Simulation summary

r2SCAN+U run on triclinic CrMnO3 [P-1] (remark: the magnetic order is undecided) finished: largest local moment = 3.31 Bohr magnetons, volume magnetization μ_0M = 0.00 T
HSE06 hybrid DFT run on triclinic N3O16Zr4P2HF10 [P1] finished: theoretical minimum direct band gap = 4.18 eV, theoretical fundamental gap including spin–orbit effects = 4.17 eV
TASK run on IrAsP [P21/c] finished: excess of the minimum direct energy gap over E_g (DFT, TASK functional) = 0.57 eV
HSE06 hybrid DFT run on Zn7Be7Se10S4 [Cc] finished: theoretical minimum direct band gap = 3.64 eV